DFT results

LiMgScF6 in P4_2nm / r2SCAN / average electron effective mass 15.00 mₑ
PdTeBr2 in P-1 / HSE06 / calculated minimum direct band gap 1.57 eV / calculated band gap with SOC 1.22 eV / calculated minimum direct band gap with spin-orbit coupling 1.54 eV
Sc4SnBiO in Cmcm / r2SCAN / saturation magnetization 0.008 T / degree of spin polarisation at the Fermi energy 1 %
Gd3ZnAlS7 in P6_3 / r2SCAN / mean Bader effective charge QB of Gd 1.98 e / mean Bader effective charge QB of Zn 0.82 e / mean Bader effective charge QB of Al 2.35 e / mean Bader effective charge QB of S -1.30 e